Simulation summary

Ba<sub>2</sub>PbZrO<sub>6</sub> (Fm-3m, cubic) was studied in r2SCAN, where its d<sub>NN</sub>(Zr–O) equals 2.08 Å, its d<sub>NN</sub>(Pb–O) equals 2.16 Å and its d<sub>NN</sub>(Ba–O) equals 3.00 Å.
Within r2SCAN, MnAu<sub>6</sub>Sn (C2/m, monoclinic) is found to have a d<sub>NN</sub>(Au–Au) of 2.84 Å, a d<sub>NN</sub>(Mn–Au) of 2.87 Å and a d<sub>NN</sub>(Au–Sn) of 2.93 Å.
Sc2HfZn5 (I4/mmm) was studied in r2SCAN, where its d<sub>NN</sub>(Hf–Zn) equals 2.74 Å, its d<sub>NN</sub>(Zn–Zn) equals 2.74 Å and its d<sub>NN</sub>(Sc–Zn) equals 2.80 Å.
Within r2SCAN+rVV10, (ClF)(Cl<sub>2</sub>)<sub>2</sub> (Cm, monoclinic) is found to have a d<sub>NN</sub>(Cl–F) of 1.68 Å and a d<sub>NN</sub>(Cl–Cl) of 2.00 Å.
Sr<sub>2</sub>PdPt<sub>3</sub>Sb<sub>4</sub> (P-4m2, tetragonal) was studied in r2SCAN, where its d<sub>NN</sub>(Pt–Sb) equals 2.64 Å, its d<sub>NN</sub>(Pd–Sb) equals 2.71 Å and its d<sub>NN</sub>(Sr–Pd) equals 3.47 Å.
Within r2SCAN, Sr(BF<sub>4</sub>)(PF<sub>6</sub>) (P-62m, hexagonal) is found to have a d<sub>NN</sub>(B–F) of 1.40 Å, a d<sub>NN</sub>(P–F) of 1.58 Å and a d<sub>NN</sub>(Sr–F) of 2.44 Å.
Ni<sub>2</sub>Cu<sub>3</sub> (R-3m, rhombohedral) was studied in r2SCAN, where its d<sub>NN</sub>(Cu–Cu) equals 2.49 Å and its d<sub>NN</sub>(Ni–Ni) equals 2.49 Å.
Within r2SCAN, Na<sub>2</sub>LaPuO<sub>6</sub> (P2<sub>1</sub>/c, monoclinic) is found to have a d<sub>NN</sub>(Pu–O) of 1.99 Å, a d<sub>NN</sub>(La–O) of 2.36 Å and a d<sub>NN</sub>(Na–O) of 2.37 Å.
CdHfCl6 (P-31c) was studied in r2SCAN+rVV10, where its d<sub>NN</sub>(Hf–Cl) equals 2.46 Å and its d<sub>NN</sub>(Cd–Cl) equals 2.63 Å.
SrY<sub>3</sub>Se<sub>4</sub> (Cmmm, orthorhombic) was studied in r2SCAN+rVV10, where its d<sub>NN</sub>(Y–Se) equals 2.86 Å and its d<sub>NN</sub>(Sr–Se) equals 2.98 Å.
PbZnIn<sub>2</sub>Br<sub>6</sub> (R-3, rhombohedral) was studied in r2SCAN+rVV10, where its d<sub>NN</sub>(Zn–Br) equals 2.60 Å, its d<sub>NN</sub>(Pb–Br) equals 2.99 Å and its d<sub>NN</sub>(In–Br) equals 3.32 Å.
Within r2SCAN+rVV10, Tl<sub>5</sub>S<sub>2</sub>Br (I4/mcm, tetragonal) is found to have a d<sub>NN</sub>(Tl–S) of 2.94 Å and a d<sub>NN</sub>(Tl–Br) of 3.25 Å.
intermetallic Ba2NiRhIn6 (R-3m) was studied in r2SCAN, where its d<sub>NN</sub>(Ni–In) equals 2.55 Å, its d<sub>NN</sub>(Rh–In) equals 2.63 Å and its d<sub>NN</sub>(Ba–In) equals 3.64 Å.
Within r2SCAN+rVV10, K2GeSe3 (C2/m) is found to have a d<sub>NN</sub>(Ge–Se) of 2.30 Å and a d<sub>NN</sub>(K–Se) of 3.22 Å.
Within r2SCAN+rVV10, K<sub>2</sub>AuAlCl<sub>6</sub> (C2, monoclinic) is found to have a d<sub>NN</sub>(Al–Cl) of 2.15 Å, a d<sub>NN</sub>(Au–Cl) of 2.27 Å and a d<sub>NN</sub>(K–Cl) of 3.08 Å.
Within r2SCAN, IrGaSn<sub>3</sub> (C2/m, monoclinic) is found to have a d<sub>NN</sub>(Ir–Ga) of 2.51 Å and a d<sub>NN</sub>(Ir–Sn) of 2.72 Å.
TlMgScCl6 (P-31c) was studied in r2SCAN+rVV10, where its d<sub>NN</sub>(Sc–Cl) equals 2.49 Å, its d<sub>NN</sub>(Mg–Cl) equals 2.50 Å and its d<sub>NN</sub>(Tl–Cl) equals 3.15 Å.
Within r2SCAN, Hf3Zr4 (P63/m) is found to have a d<sub>NN</sub>(Hf–Hf) of 3.14 Å, a d<sub>NN</sub>(Hf–Zr) of 3.16 Å and a d<sub>NN</sub>(Zr–Zr) of 3.17 Å.
Within r2SCAN, Mg<sub>3</sub>RhPd<sub>2</sub>In<sub>3</sub> (P-62m, hexagonal) is found to have a d<sub>NN</sub>(Rh–In) of 2.71 Å, a d<sub>NN</sub>(Pd–In) of 2.77 Å and a d<sub>NN</sub>(Mg–Pd) of 2.89 Å.
C<sub>12</sub>H<sub>11</sub>ClN<sub>2</sub>O<sub>8</sub> (C2/c, monoclinic) was studied in r2SCAN+rVV10, where its d<sub>NN</sub>(H–N) equals 1.05 Å, its d<sub>NN</sub>(C–H) equals 1.08 Å, its d<sub>NN</sub>(H–O) equals 1.21 Å, its d<sub>NN</sub>(C–O) equals 1.24 Å, its d<sub>NN</sub>(C–C) equals 1.38 Å and its d<sub>NN</sub>(O–Cl) equals 1.45 Å.
Ba<sub>4</sub>GeSb<sub>4</sub> (P4<sub>2</sub>/nmc, tetragonal) was studied in r2SCAN+rVV10, where its d<sub>NN</sub>(Ge–Sb) equals 2.71 Å and its d<sub>NN</sub>(Ba–Ge) equals 3.42 Å.
Within r2SCAN, DyCoH<sub>6</sub> (R-3m, rhombohedral) is found to have a d<sub>NN</sub>(Co–H) of 1.50 Å and a d<sub>NN</sub>(Dy–H) of 2.36 Å.
Within r2SCAN, ordered Ca<sub>3</sub>In<sub>0.5</sub>Ga<sub>0.5</sub> (I4/mmm, tetragonal) is found to have a d<sub>NN</sub>(Ca–Ga) of 3.24 Å, a d<sub>NN</sub>(Ca–In) of 3.24 Å and a d<sub>NN</sub>(Ca–Ca) of 3.62 Å.
ScHf (Pmmn) was studied in r2SCAN, where its d<sub>NN</sub>(Hf–Hf) equals 3.13 Å and its d<sub>NN</sub>(Sc–Hf) equals 3.14 Å.
Within r2SCAN, Hf<sub>2</sub>CrSi<sub>2</sub> (C2/m, monoclinic) is found to have a d<sub>NN</sub>(Cr–Si) of 2.34 Å, a d<sub>NN</sub>(Si–Si) of 2.37 Å and a d<sub>NN</sub>(Hf–Si) of 2.70 Å.
LaCoAl4 (Pmma) was studied in r2SCAN, where its d<sub>NN</sub>(Co–Al) equals 2.29 Å and its d<sub>NN</sub>(La–Co) equals 3.02 Å.
PtAuSn4 (P4/mmm) was studied in r2SCAN, where its d<sub>NN</sub>(Pt–Sn) equals 2.83 Å and its d<sub>NN</sub>(Au–Sn) equals 2.89 Å.
PaPSe (I4/mmm) was studied in r2SCAN, where its d<sub>NN</sub>(Pa–P) equals 2.78 Å and its d<sub>NN</sub>(Pa–Se) equals 3.01 Å.
VPt2 (Cmcm) was studied in r2SCAN, where its d<sub>NN</sub>(V–Pt) equals 2.67 Å.
YScMg<sub>6</sub> (P4/mmm, tetragonal) was studied in r2SCAN, where its d<sub>NN</sub>(Mg–Mg) equals 3.08 Å, its d<sub>NN</sub>(Sc–Mg) equals 3.08 Å and its d<sub>NN</sub>(Y–Mg) equals 3.17 Å.
Within r2SCAN, ScTa<sub>5</sub>C<sub>6</sub> (C2/m, monoclinic) is found to have a d<sub>NN</sub>(Ta–C) of 2.22 Å and a d<sub>NN</sub>(Sc–C) of 2.25 Å.
Li<sub>2</sub>CrHf<sub>2</sub>S<sub>6</sub> (C2/m, monoclinic) was studied in r2SCAN, where its d<sub>NN</sub>(Cr–S) equals 2.45 Å, its d<sub>NN</sub>(Hf–S) equals 2.52 Å and its d<sub>NN</sub>(Li–S) equals 2.62 Å.